First-principles data

Compound & Symmetry & Case & Method & ⟨d(P–W)⟩ over 3 W neighbors of the defect P [Å] \\
\hline
2H-WSe2 & P63/mmc & P on Se's site next to a vacancy of Se, 2H polytype, at the measured lattice, charge -1, C1 symmetry & HSE & 2.430 \\